crystal & system & functional & remark & result \\
\hline
otherwise adsorbate-free Ge(001)-(2×1) & reaction AlCl2* → AlCl* + Cl* (decomposition of an adsorbed fragment; the group's Cl moves to a surface Ge atom that is bonded to its site, and its Al atom bonds to a surface Ge atom that is two bonds from its site) at neighbouring atoms of two dimers in one row (Ge-AlCl2 and Ge-Cl), in-plane supercell area 2.56 nm² & r2SCAN+rVV10 & not checked against measurements; a state with two lone dangling bonds may have a lower, spin-polarized form; the surface rearranged as it relaxed & energy change of the reaction 0.91 eV \\
amorphous In-Ga-Zn oxide (In:Ga:Zn = 1:1:2) & O atom (bonded to 2 In and 2 Zn; 3.48 Å from the defect) at an O vacancy (charge 0; the missing O was bonded to 1 In, 1 Ga and 2 Zn; nearest metals Ga at 1.6 Å, In at 1.6 Å, Zn at 2.7 Å, Zn at 2.9 Å and Ga at 3.1 Å) & r²SCAN & not checked against measurements; a learned potential made the glass; with the core hole its sign may differ & initial-state chemical shift of the O 1s binding energy from its mean in the defect-free film 0.10 eV; initial-state oxygen 1s core-electron binding energy minus that of the same atom without the defect 0.04 eV \\
4H-carborundum & complex of a vanadium atom occupying a silicon lattice site and a fluorine atom occupying a carbon lattice site, 4H polytype, charge +1, spin 3/2, on the hexagonal site of C and the quasi-cubic site of Si, about C1 symmetry, nucleus: F with 2 Si at 1.91 Å and 1 V at 2.05 Å, part of the defect, 2.05 Å from the atom with the most spin & DD-PBE0 on HSE06 geometries & this charge is never the stable one; a state with opposed spins is lower; the ground state is unsure & isotropic part of the fluorine-19 hyperfine coupling 317 MHz; anisotropic ¹⁹F hyperfine constant b (A∥ = a + 2b) 25.8 MHz; N↑ − N↓ in the atom's Voronoi cell 0.145 electrons \\
product complex of the gas-phase abstraction Pt(MeCp)(CH3)3 + O → Pt(MeCp)(CH2)(CH3)2 + OH & on the triplet surface & PBE0-D3(BJ)//ωB97X-D3(BJ) & not checked against measurements & enthalpy at 298 K with respect to the infinitely separated reactants -49.9 kJ/mol \\
carbon in place of silicon close to where SiO₂ meets the polar surfaces of the 4H polytype of SiC & SiO₂/4H-SiC interface #2 (C-face, (0001̄)), 1.3 Å on the amorphous SiO₂ side, bonded to 4 O & HSE06 & one site in one model; this method missed its lab check & isotropic O-17 hyperfine coupling constant of the atom with the largest spin density, charge state +1 -30.2 MHz \\
amorphous In-Ga-O with In:Ga = 2:1 & O atom (neighbours Ga at 1.98 Å (which has 6 O), In at 2.10 Å (6 O), In at 2.14 Å (6 O)), defect-free quenched configuration #2, spectral broadening 1 eV, measured ZnO peak used as the energy calibration standard & LAK with a full core hole on r2SCAN geometries & not checked against measurements; a learned potential made the glass & cross section at the 1st of 4 maxima in the O K-edge NEXAFS spectrum 0.83 Mb; maximum cross-section σ_max of O K-edge absorption peak 2 of 4 0.99 Mb; absolute height of the 3rd of 4 oxygen K-edge absorption peaks 0.58 Mb; O K-edge absorption cross section at the 4th of 4 peaks 0.39 Mb \\
single Re atom on Se-deficient freestanding monolayer 1T-PtSe₂, with a closest pair of Se atoms removed from the top and bottom surfaces & as-landed position, N_sheet = 46 with PBC & r2SCAN+rVV10 & - & E_HOMO − E_vac (atom side) -5.39 eV; LUMO energy relative to the vacuum level on the atom's side -4.65 eV \\
boundary diffusion of N in fcc Au along the Σ11 (113)[11̄0] symmetric tilt boundary & - & r²SCAN & this method missed its lab check & N_i migration barrier, [11̄0] direction 0.67 eV; N_i migration barrier, [332̄] direction 0.78 eV \\
amorphous In-Zn-O with In:Zn = 1:5 & O atom (neighbours Zn at 1.90 Å (which has 4 O), Zn at 1.92 Å (4 O), Zn at 2.00 Å (3 O), Zn at 2.00 Å (4 O); 2.61 Å from the defect) at an O vacancy (charge 0; the missing O was bonded to 4 Zn; nearest metals Zn at 1.6 Å, Zn at 1.7 Å, Zn at 1.8 Å, Zn at 2.5 Å and In at 3.0 Å) & LAK on r2SCAN geometries & such values missed their lab check; a learned potential made the glass; it may ionize in a larger cell & ¹⁷O NMR quadrupolar coupling parameter C_Q -1.28 MHz; quadrupolar asymmetry 0.78 \\
C on O's site with added H near the interface of amorphous HfO2 on amorphous InGaZnO4 & 1.0 Å into the amorphous InGaZnO4 from interface 2 & HSE06 & one site in one model; the passivant doesn't stay bonded at the defect; includes a wider rearrangement of the stack; not checked against measurements & detachment energy of hydrogen as a free atom, with the charge state staying at +4 1.71 eV \\
half-cell reaction [WO₂Cl(OH)₂(H₂O)]⁻(aq) + H⁺(aq) + e⁻ ⇌ [WOCl(OH)₃(H₂O)]⁻(aq) & - & LC-ωPBE-D3(BJ)/SMD//B3LYP-D4 with no outer waters & the same calculation in ωB97M-V/SMD missed its lab check; the method's mean absolute error on like measurements is 0.44 V & E°_red (vs. SHE) -0.29 V \\
gallium mononitride & Sn_Ga–Li_Ga complex, charge 0, spin 1/2, about C1 symmetry, nucleus: Sn with 4 N at 2.00 to 2.08 Å, part of the defect, 4.67 Å from the atom with the most spin & r2SCAN on HSE06 geometries & - & N↑ − N↓ in the atom's Voronoi cell 0.000 electrons \\